* NpSO5, 2D sheet: N12 net magnetization 0.14 Bohr magnetons per atom